First-principles data

Crystal  Symmetry  Case  Functional  Remark  Result  measured
Ti2V2GeSi  P4mm  Mo_V, substituted fraction x = 1/8  DFT-r2SCAN  -  c 6.996 Å; average nearest-neighbor distance at the 8-coordinate dopant site 2.570 Å; volume change per atom 0.673 %  -
Ga4AlAs2Sb3  Cm  Sn_Sb (site 3 of 3), substituted fraction x = 1/9  DFT-r2SCAN  doubtful  c 10.34 Å  -
Nb3Te4  P63/m  Sn substituting for Nb, 1 in 12  DFT-r2SCAN  -  c 3.774 Å; average nearest-neighbor distance at the 8-coordinate dopant site 3.132 Å; volume change per atom 4.683 %  -
MgZnF2  R-3m  -  DFT-r2SCAN  doubtful  c 25.50 Å; average nearest-neighbor distance around Zn (CN = 12) 3.326 Å  -
Zr4V3N7  R3m  S_N (site 7 of 7), 4.76% S doping  DFT-r2SCAN  doubtful  c 52.89 Å; average nearest-neighbor distance at the 6-coordinate dopant site 2.515 Å  -
LiAlH4  I41/a  Zn substituting for Al, 25% Zn  DFT-r2SCAN  -  c 10.63 Å; average nearest-neighbor distance at the 4-coordinate dopant site 1.654 Å  -
BaCdSbF  P4/nmm  Si_Sb, 25% Si doping  DFT-r2SCAN  doubtful  c 9.916 Å  -
Sn2S2TeSe  Pmc21  -  r²SCAN+D3(BJ)  doubtful: two programs disagree under rev-vdW-DF2  c 12.66 Å  -
2H-NbSe2  P63/mmc  -  r²SCAN+D3(BJ)  doubtful: a label or description may not fit the structure that was computed  c 12.91 Å  a = 3.449, c = 12.562 Å (2H)
gray arsenic  -  Pb_As, 12.5% Pb doping, +2.4% biaxial strain in the (0001) plane  rev-vdW-DF2  doubtful  c 11.04 Å  -
BaNb7O9  P4/mmm  Ag substituting for Nb (site 3 of 3), 14.3% Ag  DFT-r2SCAN  -  c 12.79 Å; average nearest-neighbor distance at the 4-coordinate dopant site 2.257 Å; volume change per atom 1.266 %  -
HfV2WO10  P4  Ti substituting for V, 1 in 4  DFT-r2SCAN  -  c 4.005 Å; average nearest-neighbor distance at the 4-coordinate dopant site 1.832 Å; volume change per atom 0.145 %  -
HgTe  P3221  Co substituting for Hg, 1 in 12  DFT-HSE06  -  c 10.37 Å; average nearest-neighbor distance at the 2-coordinate dopant site 2.652 Å; volume change per atom -2.709 %  -
Bi2STeCl2  P3m1  Sb substituting for Te, 11.1% Sb  r²SCAN+D3(BJ)  doubtful: the k-mesh, or the interpolation on it, may be too coarse  c 12.44 Å; average nearest-neighbor distance at the 3-coordinate dopant site 3.007 Å; volume change per atom -0.193 %  -
α-quartz silicon(IV) oxide  -  Pb_Si, substituted fraction x = 1/9  DFT-HSE06  -  c 5.542 Å; average nearest-neighbor distance at the 4-coordinate dopant site 2.008 Å; volume change per atom 5.011 %  -